With SevenNet-0 (machine-learned potential), we obtain for LiAlSiGeO₆ (P2) a highest Γ-point phonon frequency of the simulation cell of 1054 cm^-1.

Calculations on Nb11Mo (C2/m) with HSE03 yield a density of states within about 0.4 eV of the Fermi energy of 1.202 states/eV per atom.

Calculations on the neutral Zn vacancy in AcZn₂PN₄ (I-42m) (32-atom cell, from the pure elements) with MACE-MPA-0 (machine-learned potential) yield an energy of formation of 1.76 eV.

Calculations on a freestanding sheet of VSn₂Se₆ (R-3) (1 layer) with rev-vdW-DF2 (remark: doubtful: the cells may differ in a second way, such as a distortion that only some of them made, so their differences needn't come from the stated change) yield a density of states within about 0.2 eV of the Fermi energy of 0.541 states/eV per atom.

With DFT-LDA, we obtain for Cd substituting for Se (site 1 of 2) in β-SeO2 (Pmc21) (1 in 16) a substitutional energy of -0.44 eV.

With SOGGA, we obtain for a neutral Zr self-interstitial in ZrPS (C2/m) (30-atom cell) a density of states within about 0.4 eV of the Fermi energy of 0.234 states/eV per atom.

With WC, we obtain for Sc substituting for Co in Heusler MnCo2Si (Fm-3m) (1 in 16) (remark: doubtful: the average over energy may be far from the value at the Fermi level itself, and can even change the other way) a density of states within about 0.4 eV of the Fermi energy of 0.415 states/eV per atom and a spin polarization near the Fermi level of 30.42 %.

Calculations on Ni substituting for Zn in HfZn3Ga3 (R-3m) (16.7% Ni) with r²SCAN yield an a of 5.484 Å, a c lattice constant of 14.09 Å, a mean dopant-site bond length (CN = 10) of 2.686 Å and a per-atom volume change ΔV/V_0 of -1.626 %.

Calculations on TaPt (P4/nmm) with GGA-PBEsol yield a density of states within about 0.4 eV of the Fermi energy of 0.506 states/eV per atom.

Calculations on a Cd-for-Pd substitution (next to 5 Pd and 5 Ti) in Ti₃Pd₅ (P4/mmm) (20% Cd) with GGA-PBEsol yield a density of states within about 0.4 eV of the Fermi energy of 0.913 states/eV per atom.

Calculations on a B-for-C substitution (next to 2 Hf and 4 Ta) in HfTa₄C₅ (I4/m) (1 in 15) with r²SCAN yield an a of 7.116 Å, a c lattice constant of 4.502 Å, a mean dopant-site bond length (CN = 6) of 2.259 Å and a per-atom volume change ΔV/V_0 of 0.577 %.

Calculations on the (100) face of CeOs₂Si₂ (I4/mmm) (6.2 Å film) with PBEsol+SOC yield a density of states within about 0.2 eV of the Fermi energy of 2.324 states/eV per atom.